Simulation summary

According to DFT-r2SCAN, Au1 Pt1 Zr1 [No. 62] has a volumetric mass density of 14.82 g/cm^3, a decomposition energy (negative if stable) of 18 meV atom⁻¹, an atomization energy per atom of 5.89 eV atom⁻¹ and a density of states at the Fermi energy of 0.34 per eV per atom.